Computed values

the rhombohedral TiIr<sub>2</sub>RhAl<sub>4</sub>(11-20) surface [R-3m] (4.3 Å thick film) was studied in HISS (remark: not the ground state; doubtful), where its WF equals 4.58 eV.
the tetragonal Hf<sub>2</sub>WGa<sub>2</sub>(100) surface [P4/mbm] (3.4 Å thick film) was studied in GGA-PBEsol, where its WF equals 4.04 eV.
Within GGA-PBEsol, the (110) surface of MgTi2Nb [P4/mmm] (4.7 Å film) is found to have a WF of 3.99 eV.
the cubic YScAuAg(110) surface [F-43m] (4.9 Å thick film) was studied in GGA-PBEsol, where its WF equals 3.38 eV.